DFT results

We ran PBEsol on AlNbC2 (R-3m) and found that its resistivity times mean free path, ρλ (mean over directions) is 15.70 10⁻¹⁶ Ω m², its resistivity times mean free path, ρλ (in the basal plane) is 14.98 10⁻¹⁶ Ω m², its resistivity times mean free path, ρλ (along c) is 17.34 10⁻¹⁶ Ω m², its Poisson's ratio (Hill average) is 0.267, its longitudinal speed of sound in a polycrystal is 8.706 km/s and its transverse speed of sound in a polycrystal is 4.910 km/s.
We ran PBEsol on TiMo<sub>2</sub> (I4/mmm) and found that its resistivity times mean free path, ρλ (mean over directions) is 7.449 10⁻¹⁶ Ω m², its resistivity times mean free path, ρλ (in the basal plane) is 5.999 10⁻¹⁶ Ω m², its resistivity times mean free path, ρλ (along c) is 14.42 10⁻¹⁶ Ω m², its Poisson's ratio (Hill average) is 0.305, its longitudinal speed of sound in a polycrystal is 6.228 km/s and its transverse speed of sound in a polycrystal is 3.299 km/s.
When TiHfCAs (P4/mmm) is calculated with PBEsol, the resistivity times mean free path, ρλ (mean over directions) is 12.14 10⁻¹⁶ Ω m², the resistivity times mean free path, ρλ (in the basal plane) is 13.60 10⁻¹⁶ Ω m², the resistivity times mean free path, ρλ (along c) is 10.00 10⁻¹⁶ Ω m², the Poisson's ratio (Hill average) is 0.238, the longitudinal speed of sound in a polycrystal is 5.926 km/s and the transverse speed of sound in a polycrystal is 3.475 km/s.
We ran r2SCAN on TiMoN (P3m1) and found that its resistivity times mean free path, ρλ (mean over directions) is 10.90 10⁻¹⁶ Ω m², its resistivity times mean free path, ρλ (in the basal plane) is 11.40 10⁻¹⁶ Ω m², its resistivity times mean free path, ρλ (along c) is 10.03 10⁻¹⁶ Ω m², its Poisson's ratio (Hill average) is 0.275, its longitudinal speed of sound in a polycrystal is 7.660 km/s and its transverse speed of sound in a polycrystal is 4.266 km/s.
We ran PBEsol on TaRuAl<sub>2</sub> (I-4m2) and found that its resistivity times mean free path, ρλ (mean over directions) is 13.85 10⁻¹⁶ Ω m², its resistivity times mean free path, ρλ (in the basal plane) is 28.25 10⁻¹⁶ Ω m², its resistivity times mean free path, ρλ (along c) is 6.856 10⁻¹⁶ Ω m², its Poisson's ratio (Hill average) is 0.347, its longitudinal speed of sound in a polycrystal is 5.423 km/s and its transverse speed of sound in a polycrystal is 2.625 km/s.
When HfNbCN (P3m1) is calculated with PBEsol, the resistivity times mean free path, ρλ (mean over directions) is 24.94 10⁻¹⁶ Ω m², the resistivity times mean free path, ρλ (in the basal plane) is 36.91 10⁻¹⁶ Ω m², the resistivity times mean free path, ρλ (along c) is 15.13 10⁻¹⁶ Ω m², the Poisson's ratio (Hill average) is 0.260, the longitudinal speed of sound in a polycrystal is 6.821 km/s and the transverse speed of sound in a polycrystal is 3.882 km/s.
When body-centered tetragonal In is calculated with PBE, the resistivity times mean free path, ρλ (mean over directions) is 7.554 10⁻¹⁶ Ω m², the resistivity times mean free path, ρλ (in the basal plane) is 7.390 10⁻¹⁶ Ω m², the resistivity times mean free path, ρλ (along c) is 7.904 10⁻¹⁶ Ω m², the Poisson's ratio (Hill average) is 0.452, the longitudinal speed of sound in a polycrystal is 2.401 km/s and the transverse speed of sound in a polycrystal is 0.711 km/s. As measured, it has a Poisson's ratio of 0.45 (cast), a longitudinal speed of sound of 2460 m/s (tetragonal, 293 K) and a transverse speed of sound of 0.74 km/s (293 K).
We ran r2SCAN on HfZrN<sub>2</sub> (P-6m2) and found that its resistivity times mean free path, ρλ (mean over directions) is 14.12 10⁻¹⁶ Ω m², its resistivity times mean free path, ρλ (in the basal plane) is 28.98 10⁻¹⁶ Ω m², its resistivity times mean free path, ρλ (along c) is 6.974 10⁻¹⁶ Ω m², its Poisson's ratio (Hill average) is 0.251, its longitudinal speed of sound in a polycrystal is 6.779 km/s and its transverse speed of sound in a polycrystal is 3.910 km/s.
We ran r2SCAN on ZrMoSi<sub>2</sub> (R-3m) (on the lattice of ZrTaSi2) and found that its resistivity times mean free path, ρλ (mean over directions) is 17.25 10⁻¹⁶ Ω m², its resistivity times mean free path, ρλ (in the basal plane) is 13.59 10⁻¹⁶ Ω m², its resistivity times mean free path, ρλ (along c) is 37.30 10⁻¹⁶ Ω m², its Poisson's ratio (Hill average) is 0.320, its longitudinal speed of sound in a polycrystal is 5.797 km/s and its transverse speed of sound in a polycrystal is 2.980 km/s.
When fcc K is calculated with PBE, the resistivity times mean free path, ρλ (mean over directions) is 20.15 10⁻¹⁶ Ω m².
We ran r2SCAN on NiCuAl<sub>2</sub> (P4/mmm) and found that its resistivity times mean free path, ρλ (mean over directions) is 11.06 10⁻¹⁶ Ω m², its resistivity times mean free path, ρλ (in the basal plane) is 10.19 10⁻¹⁶ Ω m², its resistivity times mean free path, ρλ (along c) is 13.32 10⁻¹⁶ Ω m², its Poisson's ratio (Hill average) is 0.291, its longitudinal speed of sound in a polycrystal is 6.566 km/s and its transverse speed of sound in a polycrystal is 3.563 km/s.
When MoRhAl2 (P4/mmm) is calculated with PBEsol, the resistivity times mean free path, ρλ (mean over directions) is 7.865 10⁻¹⁶ Ω m², the resistivity times mean free path, ρλ (in the basal plane) is 9.258 10⁻¹⁶ Ω m², the resistivity times mean free path, ρλ (along c) is 6.045 10⁻¹⁶ Ω m², the Poisson's ratio (Hill average) is 0.281, the longitudinal speed of sound in a polycrystal is 6.594 km/s and the transverse speed of sound in a polycrystal is 3.639 km/s.